First-principles data

Q: What does HISS give for V_O with added H near the a-La2O3/a-SiO2 interface (at a depth of 6.1 Å in amorphous La2O3 from interface 1) (remark: one site in one model; the passivant doesn't stay bonded at the defect; includes a wider rearrangement of the stack; its depth differs with its charge; the same calculation in HSE06 missed its lab check)?
A: The transition level above valence band of amorphous La2O3 (+3/+1) is 3.42 eV.

Task: estimate the DFT (r2SCAN) result for hydrogen interstitial near the heterointerface of an amorphous La2O3 film on amorphous HfO2 (depth of 1.2 Å in amorphous La2O3 from interface 1, 1 O neighbor(s) in charge state +1, 3 La neighbor(s) in charge state -1) (remark: one site in one model; includes a wider rearrangement of the stack; not converged with the cell's size; the same calculation in HSE06 missed its lab check).
Answer: transition level above valence band of amorphous La2O3 (+1/-1) 2.27 eV